Calculated properties

[r2SCAN] orthorhombic NbIrP in Pnma, #62: principal EFG component Vzz at the Ir site = 4.27 ×10²¹ V/m², EFG asymmetry parameter η at the Ir site = 0.60
[r²SCAN+rVV10 with HSE06 band edges] I4mm Pb2ZrTiO6(110) [perovskite (100)] on P63/mmc Na3P(0001) (remark: this method missed its lab check): conduction band offset ΔEc (positive if lower in Na₃P) = -0.12 eV
[r²SCAN+rVV10] trigonal YInSe₃ in P3m1, #156: √⟨u²⟩ per Cartesian component for Y at 0 K = 0.042 Å, √⟨u²⟩ per Cartesian component for In at 0 K = 0.042 Å, √⟨u²⟩ per Cartesian component for Se at 0 K = 0.045 Å
[r2SCAN] orthorhombic MnNi₅Pt₂ in Pbam, #55: principal EFG component Vzz at the Pt site = -1.29 ×10²¹ V/m², EFG asymmetry parameter η at the Pt site = 0.76
[r²SCAN+rVV10] cubic Rb₂RuBr₆ in Fm3̄m, #225: mean Bader atomic volume of rubidium = 27.5 Å3, mean Bader atomic volume of ruthenium = 13.9 Å3, mean Bader atomic volume of bromine = 34.4 Å3
[r²SCAN+U with HSE06's shift] a-Al₂₅.₄La₁₀.₇Si₄.₉O₄₉N₁₀ (remark: a learned potential made the glass): calculated Tauc band gap = 5.095 eV, refractive index at 633 nm = 1.853
[r2SCAN] monoclinic CoPdPt in C2/m, #12: EFG asymmetry parameter η at the Pd site = 0.14
[r²SCAN with spin–orbit coupling] 10H-SiC in P3m1, #156, electrons: highest power factor normalised by the relaxation time at 600 K = 26 ×10¹⁰ W/(m K² s), highest power factor normalised by the relaxation time at 900 K = 43 ×10¹⁰ W/(m K² s)
[r2SCAN] monoclinic Hf₄Fe₂Ga₅ in P2/m, #10: magnetic Curie temperature = 195 K
[r²SCAN+U] orthorhombic AgMnAuO₄ in Imma, #74: principal EFG component Vzz at the Au site = 17.5 ×10²¹ V/m², EFG asymmetry parameter η at the Au site = 0.65, unsigned quadrupole coupling constant (QCC) of Au = 232 MHz, highest pure quadrupole resonance frequency of gold = 124 MHz
[r²SCAN+rVV10 with HSE06 band edges] CdZnTe₂(100) (P4̄m2) [zincblende (110)] on Bi₂S₃(100) (Pnma): conduction band offset ΔEc (positive if lower in Bi₂S₃) = 0.98 eV
[r²SCAN+rVV10 with HSE06 band edges] ZnS(110) (F4̄3m) on SiGe(110) (F4̄3m), lattice match 2 (remark: this method missed its lab check): conduction band offset ΔEc (positive if lower in SiGe) = 0.35 eV
[r2SCAN] Hf3MnIr2 in P4/mmm, 193Ir Mössbauer spectrum: QS(Ir) = -2.04 mm/s, principal EFG component Vzz at the Ir site = -13.2 ×10²¹ V/m², EFG asymmetry parameter η at the Ir site = 0.00
[r2SCAN] monoclinic Ni₂Pt₂Cu₃ in C2/m, #12: EFG asymmetry parameter η at the Ni site = 0.39, principal EFG component Vzz at the Pt site = 4.34 ×10²¹ V/m², EFG asymmetry parameter η at the Pt site = 0.80
[r2SCAN] hexagonal BaPdO₃ in P6₃cm, #185, 300 K: 50% quantile of the κL-weighted phonon frequency distribution = 204 cm⁻¹, 90% quantile of the κL-weighted phonon frequency distribution = 329 cm⁻¹
[r2SCAN] hexagonal Sc₆MnIn₂ in P6̄2m, #189: magnetic Curie temperature = 630 K
[r2SCAN] tetragonal GdIrSi₃ in I4mm, #107, 193Ir Mössbauer spectrum: QS(Ir) = -1.59 mm/s, principal EFG component Vzz at the Ir site = -10.3 ×10²¹ V/m², EFG asymmetry parameter η at the Ir site = 0.00
[r2SCAN] rhombohedral Rh₂(SO₄)₃ in R3̄, #148, 300 K: phonon thermal conductivity along the a axis = 2.6 W m-1 K-1, lattice thermal conductivity along the b axis = 2.6 W m-1 K-1, c-axis phonon thermal conductivity kph = 2.7 W m-1 K-1
[r2SCAN] monoclinic AuInS in P2₁/c, #14: principal EFG component Vzz at the Au site = 35.0 ×10²¹ V/m², EFG asymmetry parameter η at the Au site = 0.37, unsigned quadrupole coupling constant (QCC) of Au = 463 MHz, highest pure quadrupole resonance frequency of gold = 237 MHz
[r2SCAN] tetragonal La₂RhIrB₂N₂ in P4̄m2, #115: principal EFG component Vzz at the Ir site = 55.5 ×10²¹ V/m², EFG asymmetry parameter η at the Ir site = 0.00, unsigned quadrupole coupling constant (QCC) of Ir = 1096 MHz, highest pure quadrupole resonance frequency of iridium = 548 MHz, principal EFG component Vzz at the B site = -1.37 ×10²¹ V/m²
[r2SCAN] La2Ir2Zn in C2/c: unsigned quadrupole coupling constant (QCC) of Ir = 698 MHz, highest pure quadrupole resonance frequency of iridium = 395 MHz
[HSE06 with spin–orbit coupling] interface of Zn₀.₆₂₅Cd₀.₃₇₅Se₀.₃₁₂₅Te₀.₆₈₇₅ with InSb₀.₃₁₂₅P₀.₆₈₇₅ (substrate: GaSb(110)): calculated energy gap of InSb0.3125P0.6875 = 0.545 eV
[r2SCAN] tetragonal Mg₂IrAg₂ in I4/mmm, #139: principal EFG component Vzz at the Ir site = 10.7 ×10²¹ V/m², EFG asymmetry parameter η at the Ir site = 0.00
[HSE06 with spin–orbit coupling] AgRhGeS4 in Imma, holes: Seebeck coefficient α for a doping density of 1e+18/cm³ at 600 K = 720 μV/K, Seebeck coefficient α for a doping density of 1e+19/cm³ at 600 K = 522 μV/K, Seebeck coefficient α for a doping density of 1e+20/cm³ at 600 K = 328 μV/K, Seebeck coefficient α for a doping density of 1e+21/cm³ at 600 K = 161 μV/K